Calculated properties

| compound | symmetry | system | theory | result |
|---|---|---|---|---|
| Pd2CuAl4 | P4/mmm | - | HSE | density of states within about 0.2 eV of the Fermi level 0.263 states/eV per atom |
| Ni2PdS4 | Cmmm, #65 | - | HSE | formation energy -0.2 eV per atom |
| Al5N3As2 | R3m, #160 | on the lattice of Ga5N3As2 | GGA-PBEsol | mean distance to the nearest neighbour 2.054 Å; mean distance from the Al site to its first shell of neighbours 2.119 Å |
| HfCoNiSi2 | I-4m2, #119 | - | r²SCAN | density of states within about 0.2 eV of the Fermi level 0.374 states/eV per atom; spin polarisation near the Fermi level 4.56 %; largest spin moment on one atom 0.931 μB |
| Sr2HfSe4 | I4/mmm, #139 | - | HSE | volume 29 Å³ per atom |
| CuGePS | R3m | - | GGA-PBEsol | lowest optical phonon at the zone centre (negative if imaginary) 71.55 cm⁻¹; mean lattice thermal conductivity at 300 K 22.72 W/(m K); lattice thermal conductivity across the c axis at 300 K 23.28 W/(m K); mean lattice thermal conductivity at 300 K with a single isotope of each element 23.82 W/(m K) |
| SnGe2Si5 | Pmm2 | -2.4% biaxial strain in the (100) plane | OFR2 | energy relative to the unstrained cell 16.30 meV/atom; mean in-plane stress, positive in tension -4.532 GPa |
| SrCaCo4Ge4 | Cmmm | - | PET-OMat-S (machine-learned potential) | lowest optical phonon at the zone centre (negative if imaginary) 91.76 cm⁻¹ |
| Rh2AgZn3 | P4/mmm, #123 | - | r²SCAN | density of states within about 0.2 eV of the Fermi level 0.230 states/eV per atom; Drude plasma energy (mean over directions) 5.336 eV; Drude plasma energy (in the basal plane) 5.657 eV; Drude plasma energy (along c) 4.626 eV; resistivity times mean free path, ρλ (mean over directions) 14.40 10⁻¹⁶ Ω m²; resistivity times mean free path, ρλ (in the basal plane) 12.37 10⁻¹⁶ Ω m² |
| Zn6ZrO8 | Fm-3m, #225 | - | rigid-ion Morse (force field) | lowest optical phonon at the zone centre (negative if imaginary) 55.49 cm⁻¹ |
| Mg2HgZn2Te5 | R3m, #160 | at 2 GPa | HSE | calculated band gap 1.6 eV |
| V7Pt | I4/mmm, #139 | - | r²SCAN | volume 13 Å³ per atom |